Compound & Space group & Case & Method & Remark & Result \\
\hline
NbTi$_{2}$Mo$_{2}$S$_{10}$ & Cm, monoclinic & neutral Ti vacancy (V$_{\mathrm{Ti}}$) (site 2 of 2), 30-atom host supercell & rVV10 & doubtful: the cell, or its vacuum, may be too small for this result & density of electronic states g(E) within roughly 0.4 eV on either side of the Fermi level 0.474 states/eV per atom \\
MoB-type WB (100) surface & - & 4.7 Å slab & r²SCAN & - & mean nearest-neighbour (NN) spacing 2.039 Å; separation of the film's two opposite outermost atomic planes 3.117 Å; separation of the closest pair of atoms 1.788 Å \\
ZrPtSSe3 & Pm & sheet, 1 layer & r²SCAN+D3(BJ) & doubtful & VBM depth below vacuum 5.71 eV \\
ordered In$_{0.25}$Ga$_{0.75}$Se$_{0.75}$S$_{0.25}$ & - & Zn incorporated on the Ga sublattice (Zn$_{\mathrm{Ga}}$) (next to 1 In, 1 S and 2 Se) in a sheet, substituted fraction x = 1/12 & LDA & doubtful: it includes the strain energy of another functional's geometry & energy of substitution 0.84 eV \\
V$_{5}$S$_{8}$ & C2/m, monoclinic & Sc incorporated on the vanadium sublattice (Sc$_{\mathrm{V}}$) (site 1 of 3), substituted fraction x = 1/10 & r²SCAN & doubtful: it includes the strain energy of another functional's geometry & energy of substitution -1.95 eV \\
Co$_{2}$AlSi$_{2}$ & P-3m1, trigonal & As incorporated on the Co sublattice (As$_{\mathrm{Co}}$), 5.56% As doping & r²SCAN & - & density of electronic states g(E) within roughly 0.4 eV on either side of the Fermi level 0.227 states/eV per atom \\
Rh$_{5}$Pt$_{3}$ & P4/mmm, tetragonal & - & HSEsol & - & density of electronic states g(E) within roughly 0.2 eV on either side of the Fermi level 1.082 states/eV per atom \\
BiSb3Se4Cl4 & Cm & - & r²SCAN+D3(BJ) & - & electron effective mass 0.38 m_e \\
In$_{2}$CuMnS$_{4}$ & I-42m, tetragonal & - & PBEsol+DMFT & - & largest long-lived d-shell local moment in the paramagnetic state 4.118 Bohr magnetons; largest equal-time local magnetic moment of any d shell 4.177 Bohr magnetons \\
Nb$_{3}$Rh & Pm-3n, cubic & W incorporated on the Nb sublattice (W$_{\mathrm{Nb}}$), substituted fraction x = 1/24 & MACE-MPA-0 (machine-learned potential) & - & energy of substitution 0.49 eV \\
Ag$_{4}$CdGe$_{2}$S$_{7}$ & Cc, monoclinic & - & HSE06 & - & theoretical maximum bandgap in the neighbourhood of the Fermi energy 1.896 eV; theoretical energy gap between occupied and unoccupied states 1.896 eV \\
CoPt4 & I4/m & (110) surface, 12.9 Å film & PBEsol & - & surface energy per unit area 2.57 J m-2 \\
LaFeCoB$_{2}$ & I-4m2, tetragonal & - & HSE06 & doubtful: the average over energy may be far from the value at the Fermi level itself, and can even change the other way & density of electronic states g(E) within roughly 0.4 eV on either side of the Fermi level 0.265 states/eV per atom \\
ordered Al$_{2}$Ge$_{0.5}$Si$_{0.5}$O$_{5}$ & Amm2, orthorhombic & neutral O vacancy (V$_{\mathrm{O}}$) (site 2 of 6), 48-atom host supercell & r²SCAN & - & avg. 1NN radial relaxation around the defect (+ outward, − inward) -0.070 Å; max. displacement of host atoms 0.101 Å \\
Hf$_{4}$Zr$_{2}$AlAs$_{2}$ & Amm2, orthorhombic & - & HSE06 & - & volume 19.8 Å3/atom \\
ScNi$_{9}$Ge$_{2}$ & P4/mmm, tetragonal & - & AM05 & - & density of electronic states g(E) within roughly 0.4 eV on either side of the Fermi level 0.806 states/eV per atom \\
FeCoPt$_{2}$ (100) surface & I4/mmm, tetragonal & 7.5 Å slab & r²SCAN & - & net spin moment 1.54 μB per atom \\
ScCoGe (10-10) surface & P-62m, hexagonal & 22.0 Å slab & HSE06 & doubtful: it includes the strain energy of another functional's geometry & surface energy per unit area 2.23 J m-2 \\
Y$_{6}$Ni$_{3}$PtAg$_{6}$ & P-6, hexagonal & - & r²SCAN & - & E$_{form}$ -0.46 eV atom⁻¹ \\
CaBi$_{2}$O$_{4}$ (110) surface & C2/m, monoclinic & 13.3 Å slab & r²SCAN+D3(BJ)-ATM & - & surface energy per unit area 0.79 J m-2 \\
Mg$_{2}$ZnS$_{2}$Se & Cmc2$_{1}$, orthorhombic & Cu incorporated on the Zn sublattice (Cu$_{\mathrm{Zn}}$), substituted fraction x = 1/8 & r²SCAN & - & cell spin magnetic moment 1 Bohr magnetons; largest atomic spin magnetic moment 0.430 Bohr magnetons \\
Sc$_{2}$ZrNiAu$_{2}$Al$_{3}$ (010) surface & Amm2, orthorhombic & 18.7 Å slab & r²SCAN & - & density of electronic states g(E) within roughly 0.2 eV on either side of the Fermi level 0.585 states/eV per atom \\
ordered La$_{2}$YSb$_{0.5}$P$_{1.5}$ & Amm2, orthorhombic & - & PET-OMAD-S (machine-learned potential) & - & transverse acoustic velocity v$_{T}$ in polycrystalline form 2.304 km s⁻¹; Debye temperature from elastic constants 258.2 K \\
CuAg$_{3}$Cd$_{2}$Si$_{2}$S$_{4}$Te$_{4}$ & C2, monoclinic & - & r²SCAN & - & volume 25.8 Å3/atom \\
YInV2O8 & I-4m2 & Mo substituting for V (site 2 of 2), 1 in 8 & r²SCAN & - & unit cell dimension a 7.016 Å; lattice parameter c 6.328 Å; ⟨d⟩ from the doped site to its 4 NNs 1.761 Å; change in cell volume per atom 1.673 % \\
CrN2 & P-6m2 & (11-20) surface, 8.0 Å film & PBEsol+DMFT & - & theoretical E$_{g}$ 0.00 eV \\
LaScFe$_{2}$O$_{6}$ & R3, rhombohedral & - & AM05 & doubtful: the moment doesn't fit the electron count, so bands are partly filled on this k-mesh & largest atomic spin magnetic moment 3.501 Bohr magnetons \\
Ba2OHI & C2/m & (100) surface, 18.2 Å film & PBEsol & - & VBM depth below vacuum 4.48 eV \\
ordered Sn$_{0.25}$Si$_{0.75}$ (010) surface & Imm2, orthorhombic & 19.8 Å film with H-terminated surfaces & r²SCAN & - & VBM depth below vacuum 4.38 eV \\
β-cristobalite SiO2 & I-42d & V substituting for Si, 1 in 16 & HLE17 & - & cell spin magnetic moment 1 Bohr magnetons; largest atomic spin magnetic moment 1.018 Bohr magnetons \\
TiCoNi4Al4 & Cm & (010) surface, 6.1 Å film & vdW-DF2 & - & work function 4.49 eV \\
Sc$_{2}$NiGa & - & film with its surfaces parallel to the (110) planes, ~9 Å thick, indexed on the ordered crystal's axes, outermost Ni replaced by Pd & v2-sregTM & - & density of electronic states g(E) within roughly 0.2 eV on either side of the Fermi level 0.753 states/eV per atom \\